According to DFT (PBEsol), the (112̄0) surface plane of AuCuSn₂ (space group P6̄m2) (10.6 Å thick film) (remark: doubtful) has a density of states within about 0.2 eV of the Fermi level of 0.407 states/eV per atom.
At the DFT (PBE) level, V_Ba⁰ in matlockite-type BaFBr (24 atoms per supercell) (remark: doubtful) shows a net spin moment of the cell of 0.000 μB.